At the HSE06@PBE level, wurtzite CdS (P63mc) (+2% biaxial strain in the (0001) plane, other dimensions held) shows a theoretical smallest direct gap of 2.017 eV. When unstrained CdS (P63mc) is measured, the band gap is 2.4 eV (295 K).